Calculated properties

Task: estimate the DFT (r2SCAN) result for MnCo4Al3 (space group Im-3m, cubic).
Answer: B0 185 GPa